Computed values

formula, space group, system, functional, remark, directional harmonic mean hole mass ⟨1/m_h*⟩⁻¹ [m_0]
C₄H₁₆Cl₆N₂Pt, Immm, uniaxially strained by -0.8% along [100], rVV10, doubtful, 4.815
C4H12F4O2Se2Sn2, P-1, +1.2% uniaxial strain along [100], r2SCAN+D3(BJ)-ATM, -, 2.292